Calculated properties

## InGaAs2, recoiling As atom, CuAu-ordered zinc blende structure, bonded to 2 Ga and 2 In, 144-atom cell at 0 K, kicked along [-1 0.25 0.08], 41° from pointing at a bonded neighbour, on a line that passes 1.6 Å from the Ga atom 1.9 Å ahead
r2SCAN molecular dynamics results
max. PKA displacement (E_PKA = 6.91 eV): 1.71 Å
max. PKA displacement (E_PKA = 8.29 eV): 2.16 Å
max. PKA displacement (E_PKA = 9.95 eV): 2.75 Å
max. PKA displacement (E_PKA = 11.9 eV): 3.09 Å
max. PKA displacement (E_PKA = 14.3 eV): 3.91 Å
max. PKA displacement (E_PKA = 15.7 eV): 4.38 Å